{"formula": "tetragonal NbAl3", "sg": "I4/mmm", "case": "vacancy-mediated migration of Os, Al-substitutional, in a pair with V_Al, rich limits at Δμi = 0 or zero vacancy formation energy, whichever is reached first, without other compounds", "xc": "r2SCAN", "remark": "this method missed its lab check; diffusion in real samples may be far faster", "activation energy of diffusion with equilibrium vacancies, Nb-rich [eV]": 2.85, "activation energy of diffusion with equilibrium vacancies, Al-rich [eV]": 3.49}
{"formula": "cubic RuTi", "sg": "Pm-3m", "case": "vacancy-mediated migration of Sb, Ti-substitutional, in a pair with V_Ti, rich limits at Δμi = 0 or zero vacancy formation energy, whichever is reached first, without other compounds", "xc": "optB86b-vdW on r²SCAN geometries", "remark": "the same calculation in r2SCAN missed its lab check; diffusion in real samples may be far faster", "activation energy of diffusion with equilibrium vacancies, Ru-rich [eV]": 4.36, "activation energy of diffusion with equilibrium vacancies, Ti-rich [eV]": 5.88}
{"formula": "MoC", "sg": "P-6m2", "case": "Rh migration by the vacancy mechanism, on Mo's site, paired with a vacancy of Mo, rich limits set by the pure elements or spontaneous vacancies, ignoring other compounds", "xc": "RPBE on r²SCAN geometries", "remark": "the same calculation in r2SCAN missed its lab check; diffusion in real samples may be far faster", "activation energy of diffusion with equilibrium vacancies, Mo-rich [eV]": 8.28, "activation energy of diffusion with equilibrium vacancies, C-rich [eV]": 7.91}
{"formula": "cubic NiSi2", "sg": "Fm-3m", "case": "vacancy-mediated migration of Cd, Si-substitutional, in a pair with V_Si, rich limits at Δμi = 0 or zero vacancy formation energy, whichever is reached first, without other compounds", "xc": "optB86b-vdW on r²SCAN geometries", "remark": "the same calculation in r2SCAN missed its lab check; an upper bound; diffusion in real samples may be far faster", "activation energy of diffusion with equilibrium vacancies, Ni-rich [eV]": 1.29, "activation energy of diffusion with equilibrium vacancies, Si-rich [eV]": 1.78}
{"formula": "trigonal Ta2N", "sg": "P-31m", "case": "vacancy-mediated migration of Zn, Ta-substitutional, in a pair with V_Ta, rich limits at Δμi = 0 or zero vacancy formation energy, whichever is reached first, without other compounds", "xc": "RPBE on r²SCAN geometries", "remark": "the same calculation in r2SCAN missed its lab check; diffusion in real samples may be far faster", "activation energy of diffusion with equilibrium vacancies, Ta-rich [eV]": 5.42, "activation energy of diffusion with equilibrium vacancies, N-rich [eV]": 4.25}
{"formula": "HfN", "sg": "Fm-3m", "case": "Ca migration by the vacancy mechanism, on Hf's site, paired with a vacancy of Hf, rich limits set by the pure elements or spontaneous vacancies, ignoring other compounds", "xc": "PBEsol on r²SCAN geometries", "remark": "the same calculation in r2SCAN missed its lab check; diffusion in real samples may be far faster", "activation energy of diffusion with equilibrium vacancies, Hf-rich [eV]": 6.78, "activation energy of diffusion with equilibrium vacancies, N-rich [eV]": 4.89}
{"formula": "cubic RuAl", "sg": "Pm-3m", "case": "vacancy-mediated migration of Ir, Ru-substitutional, in a pair with V_Ru, rich limits at Δμi = 0 or zero vacancy formation energy, whichever is reached first, without other compounds", "xc": "PBEsol on r²SCAN geometries", "remark": "the same calculation in r2SCAN missed its lab check; diffusion in real samples may be far faster", "activation energy of diffusion with equilibrium vacancies, Ru-rich [eV]": 4.45, "activation energy of diffusion with equilibrium vacancies, Al-rich [eV]": 3.20}
{"formula": "Ru2Al3", "sg": "I4/mmm", "case": "Mo migration by the vacancy mechanism, on Al's site, paired with a vacancy of Al, rich limits set by the pure elements or spontaneous vacancies, ignoring other compounds", "xc": "r2SCAN", "remark": "this method missed its lab check; diffusion in real samples may be far faster", "activation energy of diffusion with equilibrium vacancies, Ru-rich [eV]": 2.95, "activation energy of diffusion with equilibrium vacancies, Al-rich [eV]": 4.23}
{"formula": "cubic ZrC", "sg": "Fm-3m", "case": "vacancy-mediated migration of Ta, Zr-substitutional, in a pair with V_Zr, rich limits at Δμi = 0 or zero vacancy formation energy, whichever is reached first, without other compounds", "xc": "PBEsol on r²SCAN geometries", "remark": "the same calculation in r2SCAN missed its lab check; a lower path may be missing; diffusion in real samples may be far faster", "activation energy of diffusion with equilibrium vacancies, Zr-rich [eV]": 12.83, "activation energy of diffusion with equilibrium vacancies, C-rich [eV]": 11.86}
{"formula": "cubic ScAl", "sg": "Pm-3m", "case": "vacancy-mediated migration of Ni, Sc-substitutional, in a pair with V_Sc, rich limits at Δμi = 0 or zero vacancy formation energy, whichever is reached first, without other compounds", "xc": "optB86b-vdW on r²SCAN geometries", "remark": "the same calculation in r2SCAN missed its lab check; the whole cell distorts, so it may depend on the cell's size; may not be converged with the cell's size; an upper bound; diffusion in real samples may be far faster", "activation energy of diffusion with equilibrium vacancies, Sc-rich [eV]": 2.76, "activation energy of diffusion with equilibrium vacancies, Al-rich [eV]": 1.81}
{"formula": "orthorhombic IrSi", "sg": "Pnma", "case": "vacancy-mediated migration of Re, at an Ir lattice site with a paired Ir vacancy, cell axes ordered b < a < c, rich limits bounded by the pure elements or by spontaneously forming vacancies, no competing compounds included", "xc": "r2SCAN", "remark": "this method missed its lab check; diffusion in real samples may be far faster", "activation energy of diffusion with equilibrium vacancies, Ir-rich [eV]": 4.77, "activation energy of diffusion with equilibrium vacancies, Si-rich [eV]": 3.31}
{"formula": "Ti2N", "sg": "P42/mnm", "case": "Sc migration by the vacancy mechanism, on Ti's site, paired with a vacancy of Ti, rich limits set by the pure elements or spontaneous vacancies, ignoring other compounds", "xc": "r2SCAN", "remark": "this method missed its lab check; diffusion in real samples may be far faster", "activation energy of diffusion with equilibrium vacancies, Ti-rich [eV]": 6.19, "activation energy of diffusion with equilibrium vacancies, N-rich [eV]": 3.98}
{"formula": "hexagonal VN", "sg": "P-6m2", "case": "vacancy-mediated migration of Ta, at a V lattice site with a paired V vacancy, rich limits bounded by the pure elements or by spontaneously forming vacancies, no competing compounds included", "xc": "PBEsol on r²SCAN geometries", "remark": "the same calculation in r2SCAN missed its lab check; diffusion in real samples may be far faster", "activation energy of diffusion with equilibrium vacancies, V-rich [eV]": 7.40, "activation energy of diffusion with equilibrium vacancies, N-rich [eV]": 4.64}
{"formula": "orthorhombic MoN", "sg": "Pnma", "case": "vacancy-mediated migration of Ta, on the Mo site, paired with a V_Mo, axes b < c < a, rich limits from the pure elements or spontaneous vacancy formation, competing phases ignored", "xc": "PBEsol on r²SCAN geometries", "remark": "the same calculation in r2SCAN missed its lab check; the perfect host can distort, which makes this less sure; a lower path may be missing; diffusion in real samples may be far faster", "activation energy of diffusion with equilibrium vacancies, Mo-rich [eV]": 4.10, "activation energy of diffusion with equilibrium vacancies, N-rich [eV]": 3.03}
{"formula": "hexagonal TaN", "sg": "P-6m2", "case": "vacancy-mediated migration of La, Ta-substitutional, in a pair with V_Ta, rich limits at Δμi = 0 or zero vacancy formation energy, whichever is reached first, without other compounds", "xc": "RPBE on r²SCAN geometries", "remark": "the same calculation in r2SCAN missed its lab check; may not be converged with the cell's size; a structure wasn't relaxed in its final electronic state; diffusion in real samples may be far faster", "activation energy of diffusion with equilibrium vacancies, Ta-rich [eV]": 5.27, "activation energy of diffusion with equilibrium vacancies, N-rich [eV]": 3.38}
{"formula": "hexagonal WC", "sg": "P-6m2", "case": "vacancy-mediated migration of Bi, W-substitutional, in a pair with V_W, rich limits at Δμi = 0 or zero vacancy formation energy, whichever is reached first, without other compounds", "xc": "r2SCAN", "remark": "this method missed its lab check; diffusion in real samples may be far faster", "activation energy of diffusion with equilibrium vacancies, W-rich [eV]": 9.75, "activation energy of diffusion with equilibrium vacancies, C-rich [eV]": 9.29}